Computed values

With HSE03, we obtain for BeCu₂SiS₄ (Amm2, No. 38) a theoretical band gap of 1.0 eV.

With r²SCAN+rVV10+SOC, we obtain for a sheet of Mn2SSe2 a theoretical band gap of 0.0 eV.

Calculations on Ba4CuAuAs2 (P4/nmm) (2 + 2 superlattice) with PBE0 yield a theoretical band gap of 1.4 eV.

Calculations on K₂ScInO₄ (P3̄m1, No. 164) (1 + 1 superlattice) with mBJ yield a theoretical band gap of 4.6 eV.